{"compound": "PdCd3", "space_group": "Pm-3m", "system": "-3% uniaxial strain along [001]", "method": "PW91", "average volume per atom [Å³ per atom]": 19.3}
{"compound": "In₂Ga₂PBi₃", "space_group": "Pmm2", "method": "DFT-PBEsol", "average volume per atom [Å³ per atom]": 31.3}